Calculated properties

VSeSH [Pm]; MACE-MPA-0+D3(BJ) (machine-learned potential); G_VRH 23.80 GPa; E_VRH 60.25 GPa; highest phonon frequency at q = 0 for the cell used in the calculation 1237 1/cm; excess enthalpy over a mechanical mixture of R3m VSe2H and R3m VS2H 0.756 meV atom⁻¹; Voigt-Reuss-Hill Poisson ratio ν_VRH 0.266
cubic V6PdAl [Pm-3]; PBEsol; electronic density of states near the Fermi level (within about 0.4 eV) 1.323 states/eV per atom
TaCo6Al5 [Cmmm]; HSE06; electronic density of states near the Fermi level (within about 0.4 eV) 0.311 states/eV per atom; spin polarization near the Fermi level 5.63 %; largest atomic spin magnetic moment 0.970 Bohr magnetons
cubic W3Cr [Fm-3m], (110) surface, 8.7 Å slab; LDA; WF 5.07 eV
tetragonal HfTa2Ge2 [P4/mbm], (100) surface, 3.5 Å slab; PET-MAD-S 1.6 (machine-learned potential); surface energy γ 2.42 J/m^2
rhombohedral MgCdI4 [R-3m], Al incorporated on the Cd sublattice, 1 out of 4; HSE06+D3(BJ) (remark: doubtful: the k-mesh, or the interpolation on it, may be too coarse); calculated energy gap between occupied and unoccupied states 0.000 eV; M_tot per cell 0.500 Bohr magnetons; largest atomic spin magnetic moment 0.148 Bohr magnetons
CuCNS [P63mc], Rh substituting for Cu, 5.56% Rh; HSE06; calculated energy gap between occupied and unoccupied states 1.971 eV; M_tot per cell 2 Bohr magnetons; largest atomic spin magnetic moment 1.292 Bohr magnetons
cubic TiNi2Al [Fm-3m]; SevenNet-l3i5 (machine-learned potential); mean atomic volume 12.7 Å^3/atom